formula & space group & system & method & remark & log10 of the equilibrium association constant K = [XY]/([X][Y]) in dilute solution at 100 °C (pair and free-solute concentrations per host atom) & log10 of the equilibrium association constant K = [XY]/([X][Y]) in dilute solution at 400 °C (pair and free-solute concentrations per host atom) \\
\hline
Cu & Fm-3m & W-W pair (W on Cu's site), 108-site supercell & RPBE on rescaled r2SCAN geometries & not checked against measurements; the interaction reaches far, so further shells and periodic images may matter; only an order of magnitude, with no vibrational entropy & 15.5 & 9.0 \\
hexagonal Ru & P6$_3$/mmc, #194 & B-N interstitial pair, 96-atom host supercell & DFT-r2SCAN & not checked against measurements; may not be converged with the cell's size; may not be converged with the k-mesh; only an order of magnitude, with no vibrational entropy & 0.7 & 0.5 \\
Mo & Im-3m & Ru-C pair (Ru on Mo's site and interstitial C), 108-site supercell & PBEsol on rescaled r2SCAN geometries & not checked against measurements; only an order of magnitude, with no vibrational entropy & 6.7 & 3.9 \\